Computed values

Q: What does PBEsol on HSE06 geometries give for an Y–vacancy defect pair (Y_Hf–Va_O) in ferroelectric orthorhombic HfO2 (charge 0, spin 1/2, on the O site with 3 Hf at a mean 2.10 Å, about C1 symmetry, nucleus: Hf with 6 O at 2.02 to 2.22 Å, 3.57 Å from the atom with the most spin) (remark: hardly checked against measurements for such a metal; the electron may be partly the host's own; the orbital term is left out, and may be large; the isotropic part lacks core polarization)?
A: The ¹⁷⁷Hf Fermi contact hyperfine interaction is 72.3 MHz and the dipolar ¹⁷⁷Hf hyperfine coupling constant T (A∥ = a_iso + 2T) is 9.24 MHz.